Simulation summary

| Compound | System | Functional | Remark | Isotropic ¹⁴N hfcc [MHz] | Nitrogen-14 anisotropic hyperfine parameter (A∥ − a)/2 [MHz] |
|---|---|---|---|---|---|
| beta-silicon nitride | Mg_Si-H_i pair, charge 0, spin 1/2, about Cs symmetry, nucleus: N with 3 Si at 1.74 to 1.77 Å, 2.83 Å from the atom with the most spin, mean of 2 alike | r2SCAN on HSE06 geometries | in a test radical the isotropic part was over 25% off the all-electron value | 8.26 | 5.64 |